DFT results

[r2SCAN] Cu at the Σ9 (221)[1-10] symmetric tilt grain boundary in fcc Rh, one solute atom per 0.87 nm² (remark: this method missed its lab check): segregation energy from a substitutional site in bulk Rh (negative if bound) (most stable site) = -0.13 eV